Simulation summary

EAM (force field) run on Al4Mg3 (C2/m), -1% biaxial strain in the (001) plane (remark: doubtful: it relaxed to a cell whose proportions differ from the given one's by over 8%) finished: energy relative to the unstrained cell = 0.950 meV/atom, mean in-plane stress, positive in tension = -0.810 GPa
DFT-PBE run on sphalerite ZnTe, -1.5% uniaxial strain along [110] finished: energy relative to the unstrained cell = 1.358 meV/atom, uniaxial stress, positive in tension = -0.921 GPa
DFT-PBEsol run on matlockite (PbFCl) (P4/nmm), -1.5% uniaxial strain along [001] finished: energy relative to the unstrained cell = 0.594 meV/atom, uniaxial stress, positive in tension = -0.624 GPa
EAM (force field) run on Co2Ni (Cm), +1% uniaxial strain along [001] finished: energy relative to the unstrained cell = 0.445 meV/atom, uniaxial stress, positive in tension = 1.209 GPa
PET-OMat-S (machine-learned potential) run on Cu2SrO2 (I4_1/amd), +2% biaxial strain in the (110) plane finished: energy relative to the unstrained cell = 4.678 meV/atom, mean in-plane stress, positive in tension = 2.467 GPa
PET-OMAD-S (machine-learned potential) run on wurtzite ZnO (P63mc), -1% uniaxial strain along [0001] finished: energy relative to the unstrained cell = 0.589 meV/atom, uniaxial stress, positive in tension = -1.514 GPa
MACE-MPA-0+D3(BJ) (machine-learned potential) run on Al2YLaO6 (R32), +1.8% shear strain between [1-100] and [0001] finished: energy relative to the unstrained cell = 0.447 meV/atom, shear stress = 1.581 GPa
PET-MAD-S 1.6 (machine-learned potential) run on Sn2Ge2STe3 (Cm), +1% biaxial strain in the (010) plane finished: energy relative to the unstrained cell = 1.024 meV/atom, mean in-plane stress, positive in tension = 0.560 GPa
Tersoff (force field) run on Ge7Si (Cmm2), +2% biaxial strain in the (001) plane, other dimensions held finished: energy relative to the unstrained cell = 10.57 meV/atom, mean in-plane stress, positive in tension = 3.609 GPa
MACE-MPA-0 (machine-learned potential) run on Al2Ga2PAs3 (Cm), -1% uniaxial strain along [100] finished: energy relative to the unstrained cell = 0.871 meV/atom, uniaxial stress, positive in tension = -1.219 GPa
DFT-PBE run on Pt2TlS3 (P-3m1), +1.5% biaxial strain in the (0001) plane finished: energy relative to the unstrained cell = 3.479 meV/atom, mean in-plane stress, positive in tension = 1.599 GPa
PET-OMat-S (machine-learned potential) run on Co2Ag2In3Al3 (Pm), -1.5% biaxial strain in the (001) plane finished: energy relative to the unstrained cell = 3.328 meV/atom, mean in-plane stress, positive in tension = -1.946 GPa